Calculated properties

Q: What does r2SCAN with HSE06 band edges give for a LaSi/Si(110) Schottky junction (remark: this method failed its lab check)?
A: The n-type Schottky barrier is 0.51 eV and the p-type Schottky barrier is 0.61 eV.

Task: estimate the r2SCAN+rVV10 with HSE06 band edges result for α-Co2Si(001) on orthorhombic LaYO3(001) (remark: this method failed a lab check: a barrier's change between two metals on one substrate).
Answer: n-type Schottky barrier 2.74 eV and p-type Schottky barrier 3.61 eV